CuGaSnSe4 (I-4), neutral Cu antisite on the Ga site, 35-atom cell, chemical potentials of the pure elements by PBEsol (remark: doubtful) => formation enthalpy 1.6 eV
BaSrCa6Se8 (Imm2) by SOGGA => hole effective mass (harmonic mean over directions) 0.402 m_0, alloy formation enthalpy from the Imma parent compounds BaCa3Se4 and SrCa3Se4 3.760 meV atom⁻¹
dilithium cuprate (C2/m), Ni-for-Li substitution, site fraction 1/12 by r2SCAN => M_tot per cell 7 μB, maximum local spin moment 1.388 μB
HfGaAl (P4/nmm), (001) surface, 20.9 Å film by LDA => E_vac − E_F 4.4 eV
Ag2Cu3 (P4/mmm), (100) surface, 4.2 Å film by r2SCAN => average nearest-neighbor distance ⟨d_NN⟩ 2.540 angstrom, film thickness (nucleus to nucleus) 3.003 angstrom, shortest interatomic contact 2.417 angstrom
(110) SrReO3 surface (C2/m), film 15.6 angstroms in thickness by LAK => electron affinity (EA) 2.5 eV
Ta2W3S8Se2 (Cm), sheet, 1 layer by BEEF-vdW (remark: doubtful: it includes the strain energy of another functional's geometry) => formation enthalpy -0.8 eV atom⁻¹
MnCr2GeS6 (R3), Sb-for-S substitution (site 2 of 2), site fraction 1/18 by r2SCAN => maximum local spin moment 4.292 μB